Simulation summary

AgIn2AsSe2 (100) (I-4m2, no. 119) (film thickness 4.3 Å) was studied in GGA-PBEsol, where its specific surface energy equals 0.37 J/m².
Within BEEF-vdW, a phosphorus-for-arsenic substitution (P_As) in Zr4SnC2As (P-6m2, no. 187) (1/4 substitution) is found to have a density of states N(E) averaged over approximately EF ± 0.4 eV of 0.362 states/eV per atom.
Within SCAN+rVV10, Lu2In4C3At6 (C2/m, no. 12) (remark: doubtful: it includes the strain energy of another functional's geometry) is found to have a ΔH_mix relative to Lu2CAt2 (P-3m1) and In2CAt2 (P-3m1) of -8.966 meV/atom.
The (100) surface of Sn2HgBi2 (P-1) (4.4 Å film) was studied in HSE (remark: doubtful), where its density of states N(E) averaged over approximately EF ± 0.2 eV equals 0.503 states/eV per atom.